Computed values

Task: estimate the DFT-r2SCAN result for interstitial O near the interface of amorphous Hf0.5Zr0.5O2 on amorphous SiO2 (4.0 Å into the amorphous Hf0.5Zr0.5O2 from interface 1, bonded to 3 Hf + 1 O at charge +2, bonded to 1 Hf + 1 Si at charge -2) (remark: one site in one model; the glass itself may hold the carrier; includes a wider rearrangement of the stack; the defect moves or rebonds away from this site; not converged with the cell's size; its depth differs with its charge; the same calculation in HSE06 missed its lab check).
Answer: ε(0/-2) − E_VBM, a-Hf₀.₅Zr₀.₅O₂ 0.65 eV